Calculated properties

1. Ga2TeSe (P6_3mc, #186), two-dimensional crystal, 2-layer: r²SCAN+D3(BJ) (remark: doubtful) electron affinity (EA) 3.6 eV
2. Na2LiGaAs2 (Cmce, #64), (110)-oriented surface, 4.6 Å thick film: PBE electron affinity (EA) 3.0 eV
3. rhombohedral Sb2Se3 (R-3m), sheet, 2 layers: PBE+D3(BJ) electron affinity (EA) 4.9 eV; vs experimental value: Sb2Se3 (Pnma): electron affinity = 4.15 eV
4. clinopyroxene MgGeO3 (C2/c, #15), (001)-oriented surface, 7.6 Å thick film: vdW-DF2 electron affinity (EA) 5.1 eV
5. Cd3SSeTe (Imm2, #44), (100)-oriented surface, 4.4 Å thick film: PBE electron affinity (EA) 3.8 eV
6. chalcopyrite CuInS2, (110)-oriented surface, 5.9 Å thick film: PBE electron affinity (EA) 4.3 eV; vs experimental value: CuInS2 (chalcopyrite, I-42d): electron affinity = 4.04 eV
7. SnO2 (P3_221, #154), (0001)-oriented surface, 8.4 Å thick film: r²SCAN+rVV10 electron affinity (EA) 5.3 eV; vs experimental value: SnO2 (P42/mnm): electron affinity = 4.8 eV
8. 3R-MoSe2, two-dimensional crystal, 5-layer: PBE+D3(BJ) (remark: doubtful) electron affinity (EA) 4.2 eV
9. MgCd2C3N6 (C2/m, #12), (010)-oriented surface, 5.2 Å thick film: LDA electron affinity (EA) 3.2 eV
10. cooperite (PtS), (101)-oriented surface, 15.3 Å thick film: PBE0@PBE electron affinity (EA) 4.6 eV
11. PbPTe3 (R-3, #148), two-dimensional crystal, 2-layer: r²SCAN+rVV10 electron affinity (EA) 4.1 eV
12. TiSiO4 (Cmmm), (010) surface, 9.4 Å film: PBE+U electron affinity (EA) 6.1 eV